| Crystal | Case | Functional | Remark | Reorganisation energy λ for q = -2, starting at the q = -1 equilibrium geometry [eV] | Dimensionless Huang–Rhys coupling constant S for the defect relaxing in charge state -2 from its charge -1 geometry |
|---|---|---|---|---|---|
| monoclinic HfO₂ | F_O-V_O, on the O site with 4 Hf neighbours at a mean 2.20 Å and the O site with 3 Hf neighbours at a mean 2.08 Å, net spin 0 μB at charge -1 and 1 μB at charge -2 | HISS | a lower electronic state was found; from an extrapolated curve; such values missed their lab check | 0.77 | 22 |